gas-phase dissociative ionization e⁻ + Si(CH2tBu)Cl3 → Si(CH2tBu)Cl2⁺ + Cl + 2 e⁻ | PBE0-D3(BJ)//ωB97X-D3(BJ) (remark: not checked against measurements) | thermochemical reaction threshold ΔE(0 K): 11.50 eV
ion-pair dissociation of gaseous Mg(O₂CH) into Mg⁺ and O₂CH⁻ by electron impact | CCSD(T)//ωB97X-D3(BJ) (remark: not checked against measurements) | thermochemical reaction threshold ΔE(0 K): 7.89 eV
gas-phase ion-pair process e⁻ + SiOF(OH) → SiOF⁺ + OH⁻ + e⁻ | CCSD(T)//ωB97X-D3(BJ) (remark: not checked against measurements) | thermochemical reaction threshold ΔE(0 K): 13.60 eV
polar dissociation of gaseous TaCl₄(NC₄H₈) under electron impact (negative ion: TaCl₄⁻, positive ion: rearranged NC₄H₈⁺), ligand: pyrrolidino | ωB97M-V//ωB97X-D3(BJ) (remark: not checked against measurements; a ground state's spin is unsure) | thermochemical reaction threshold ΔE(0 K): 6.51 eV
gas-phase dissociative ionization e⁻ + W(O)Me2 → WMe2 + O⁺ + 2 e⁻ | PBE0-D3(BJ)//ωB97X-D3(BJ) (remark: not checked against measurements; a ground state's spin is unsure) | thermochemical reaction threshold ΔE(0 K): 21.28 eV
gas-phase ion-pair formation e⁻ + Ir(Me-amd)(cod) → Ir(Me-amd)⁻ (rearranged) + cod⁺ + e⁻, Me-amd: N,N'-dimethylacetamidinato, cod: 1,5-cyclooctadiene | PBE0-D3(BJ)//ωB97X-D3(BJ) (remark: not checked against measurements; includes a large, rough spin-orbit shift) | thermochemical reaction threshold ΔE(0 K): 12.66 eV
electron-impact ion-pair formation of Mn⁺ and S⁻ from gas-phase MnS | PBE0-D3(BJ)//ωB97X-D3(BJ) (remark: not checked against measurements) | thermochemical reaction threshold ΔE(0 K): 8.28 eV
the gas-phase dissociative ionization e⁻ + AlMe(NEtMe) → AlMe + NEtMe⁺ (rearranged) + 2 e⁻ | ωB97M-V//ωB97X-D3(BJ) (remark: not checked against measurements) | thermochemical reaction threshold ΔE(0 K): 7.37 eV
reaction IrBr(CO)(g) + e⁻ → Ir(CO)(g) + Br⁻(g) | ωB97M-V//ωB97X-D3(BJ) (remark: not checked against measurements) | thermochemical reaction threshold ΔE(0 K): -0.34 eV
gas-phase electron-impact dissociative ionization e + Sn(OAc)₂ → Sn(OAc)⁺ + OAc + 2e | PBE0-D3(BJ)//ωB97X-D3(BJ) (remark: not checked against measurements) | thermochemical reaction threshold ΔE(0 K): 10.57 eV
gas-phase dissociative ionization e⁻ + Ru(OMe)3 → Ru(OMe)2⁺ + OCH3 + 2 e⁻ | PBE0-D3(BJ)//ωB97X-D3(BJ) (remark: not checked against measurements; a ground state's spin is unsure) | thermochemical reaction threshold ΔE(0 K): 10.42 eV
reaction MoFCl₃(g) + e⁻ → MoFCl₂(g) + Cl⁻(g) | PBE0-D3(BJ)//ωB97X-D3(BJ) (remark: not checked against measurements) | thermochemical reaction threshold ΔE(0 K): -0.13 eV
gas-phase dissociative ionization e⁻ + GeMe2I2 → GeMeI2 + CH3⁺ + 2 e⁻ | B2GP-PLYP-D3(BJ)//ωB97X-D3(BJ) (remark: not checked against measurements) | thermochemical reaction threshold ΔE(0 K): 12.92 eV
the gas-phase dissociative ionization e⁻ + MoBr2(CO)4 → MoBr2(CO)3⁺ + CO + 2 e⁻ | ωB97M-V//ωB97X-D3(BJ) (remark: not checked against measurements) | thermochemical reaction threshold ΔE(0 K): 9.18 eV
the gas-phase dissociative electron attachment e⁻ + WO2(OH) → WO(OH)⁻ + O | ωB97M-V//ωB97X-D3(BJ) (remark: not checked against measurements; a ground state's spin is unsure) | thermochemical reaction threshold ΔE(0 K): 5.57 eV
gas-phase dipolar dissociation e⁻ + ZrCl₄(NH₃) → ZrCl₄⁻ + NH₃⁺ + e⁻ | ωB97M-V//ωB97X-D3(BJ) (remark: not checked against measurements) | thermochemical reaction threshold ΔE(0 K): 9.38 eV
dissociative ionization of gaseous Ir(CO)₃(NO) by electron impact to give Ir(CO)₂(NO) + CO⁺ + 2 e⁻ | ωB97M-V//ωB97X-D3(BJ) (remark: not checked against measurements) | thermochemical reaction threshold ΔE(0 K): 15.45 eV
electron-induced heterolytic cleavage CoI(CO)₂ → Co(CO)₂⁺ + I⁻ in the gas phase | PBE0-D3(BJ)//ωB97X-D3(BJ) (remark: not checked against measurements) | thermochemical reaction threshold ΔE(0 K): 6.71 eV
electron-induced heterolytic cleavage TeCl(NH₂) → Te(NH₂)⁺ + Cl⁻ in the gas phase | PBE0-D3(BJ)//ωB97X-D3(BJ) (remark: not checked against measurements; a ground state's spin is unsure) | thermochemical reaction threshold ΔE(0 K): 7.38 eV
electron-impact cracking of ZnClI gas to ZnCl⁺ + I + 2e⁻ | CCSD(T)//ωB97X-D3(BJ) (remark: not checked against measurements) | thermochemical reaction threshold ΔE(0 K): 12.16 eV
gas-phase dissociative electron attachment e⁻ + W(NtBu)2(NMe2) → W(NtBu)(NMe2)⁻ + NtBu | PBE0-D3(BJ)//ωB97X-D3(BJ) (remark: not checked against measurements; a ground state's spin is unsure) | thermochemical reaction threshold ΔE(0 K): 4.77 eV
gas-phase dissociative ionization e⁻ + Cu(thd) → Cu + thd⁺ (rearranged) + 2 e⁻, thd: 2,2,6,6-tetramethyl-3,5-heptanedionato | PBE0-D3(BJ)//ωB97X-D3(BJ) (remark: not checked against measurements) | thermochemical reaction threshold ΔE(0 K): 9.38 eV
the gas-phase dissociative electron attachment e⁻ + NbF2Cl2 → NbFCl2 + F⁻ | r2SCAN-D4//ωB97X-D3(BJ) (remark: not checked against measurements) | thermochemical reaction threshold ΔE(0 K): 2.40 eV
dissociative ionization of gaseous Te(NH₂)₂ by electron impact to give Te(NH₂) + NH₂⁺ + 2 e⁻ | B2GP-PLYP-D3(BJ)//ωB97X-D3(BJ) (remark: not checked against measurements) | thermochemical reaction threshold ΔE(0 K): 13.33 eV
dissociative ionization of gaseous Sb(CF₃)₂ by electron impact to give Sb(CF₃) + CF₃⁺ + 2 e⁻ | ωB97M-V//ωB97X-D3(BJ) (remark: not checked against measurements) | thermochemical reaction threshold ΔE(0 K): 11.16 eV
electron-impact cracking of AlCl₂(NiPr₂) gas to AlCl(NiPr₂)⁺ + Cl + 2e⁻ | ωB97M-V//ωB97X-D3(BJ) (remark: not checked against measurements) | thermochemical reaction threshold ΔE(0 K): 11.27 eV
the gas-phase dissociative ionization e⁻ + SiMe(vinyl) → SiMe + C2H3⁺ + 2 e⁻ | PBE0-D3(BJ)//ωB97X-D3(BJ) (remark: not checked against measurements) | thermochemical reaction threshold ΔE(0 K): 12.23 eV
gas-phase dissociative ionization e⁻ + MoCp(OMe)2 → MoCp(OMe) + OCH3⁺ (rearranged) + 2 e⁻ | B2GP-PLYP-D3(BJ)//ωB97X-D3(BJ) (remark: not checked against measurements) | thermochemical reaction threshold ΔE(0 K): 10.40 eV
dissociative ionization of gaseous InI by electron impact to give In + I⁺ + 2 e⁻ | B2GP-PLYP-D3(BJ)//ωB97X-D3(BJ) (remark: not checked against measurements) | thermochemical reaction threshold ΔE(0 K): 13.58 eV
process e⁻ + MnBr(CO) → MnBr⁻ + CO (DEA, gas phase) | PBE0-D3(BJ)//ωB97X-D3(BJ) (remark: not checked against measurements) | thermochemical reaction threshold ΔE(0 K): -0.54 eV
gas-phase dissociative ionization e⁻ + RuCpH(CO)2 → RuCp(CO)2 + H⁺ + 2 e⁻ | PBE0-D3(BJ)//ωB97X-D3(BJ) (remark: not checked against measurements) | thermochemical reaction threshold ΔE(0 K): 16.70 eV
electron-induced heterolytic cleavage CrOBr → CrO⁺ + Br⁻ in the gas phase | ωB97M-V//ωB97X-D3(BJ) (remark: not checked against measurements) | thermochemical reaction threshold ΔE(0 K): 8.43 eV